1. amorphous In-Ga-Zn oxide (In:Ga:Zn = 2:1:1), In atom (bonded to 6 O; 3.75 Å from the defect) at an O vacancy (charge 0; the missing O was bonded to 3 In; nearest metals In at 1.7 Å, In at 1.9 Å, In at 2.3 Å, In at 3.1 Å and Ga at 3.3 Å): HSE06 on r2SCAN geometries (remark: such values missed their lab check, which had only other elements; a learned potential made the glass; the sign means little, as η is near 1) quadrupole coupling C_Q of ¹¹⁵In 119 MHz
2. a-InGaZnO4 at a low density of 4.75 g/cm³, In atom (bonded to 5 O at 2.07 to 2.45 Å), melt-quench model no. 6, without defects: HSE06 on r2SCAN geometries (remark: such values missed their lab check, which had only other elements; a learned potential made the glass) quadrupole coupling C_Q of ¹¹⁵In 355 MHz